According to PET-OMat-S+D3(BJ) (machine-learned potential), K$_4$ZnSb$_2$ (10$\bar{1}$0) [No. 166] (thickness t = 6.9 Å) has a specific surface energy of 0.44 J/m².
At the r²SCAN+SOC level, La$_5$Si$_3$O [No. 69] shows a density of states N(E) averaged over approximately E$_F$ ± 0.4 eV of 0.786 states/eV per atom.
At the mTASK level, ScFe$_4$Si$_2$ (001) [No. 136] (thickness t = 9.3 Å) shows a density of states N(E) averaged over approximately E$_F$ ± 0.2 eV of 0.546 states/eV per atom, a spin polarization P close to the Fermi level of -21.65 % and a largest atomic spin magnetic moment of 2.914 μ_B.
At the hybrid DFT (HSE06) level, KAg2 [P63/mmc] (remark: doubtful: it includes the strain energy of another functional's geometry) shows a ΔH$_f$ of 0.03 eV per atom.
According to MACE-MPA-0 (machine-learned potential), ZrSn3O8 [I-42m] (remark: doubtful: the cell and its end members may not have kept one structure) has an enthalpy of mixing ΔH$_{mix}$ from the P42/nmc end members ZrO$_2$ and SnO$_2$ of 5.011 meV/atom.
According to hybrid DFT (HSE06), the neutral indium vacancy (VIn) (site 3 of 4) in In$_4$GaAl$_2$As$_7$ [No. 160] (42 atoms per supercell) has a theoretical gap between the highest occupied and lowest unoccupied levels of 0.000 eV, a total spin moment m$_s$ of the cell of 1 μ_B and a largest atomic spin magnetic moment of 0.140 μ_B.
According to DD-r²SCANH, a lithium-on-silicon substitution (LiSi) (site 1 of 2) in coesite (silica) (1 out of 8) has a theoretical gap between the highest occupied and lowest unoccupied levels of 4.279 eV, a total spin moment m$_s$ of the cell of 3 μ_B and a largest atomic spin magnetic moment of 0.760 μ_B.
According to DFT-PBEsol, Ga substituting for Zn (site 2 of 3) in Sr2Au3Zn4Al [C222] (1 in 12) has a density of states N(E) averaged over approximately E$_F$ ± 0.4 eV of 0.445 states/eV per atom.